| Formula | Symmetry | Case | Method | Remark | Result |
|---|---|---|---|---|---|
| B4NbTa | P6/mmm | - | GGA-PBEsol | doubtful | DOS near EF (about ±0.4 eV) 0.312 states/eV per atom |
| C8HfSi3W4 | P3m1 | (0001) plane strained biaxially by +3% | GGA-PBEsol | - | DOS near EF (about ±0.4 eV) 0.480 states/eV per atom; strain energy per atom 24.53 meV per atom; mean in-plane stress σ∥ (positive = tensile) 10.06 GPa |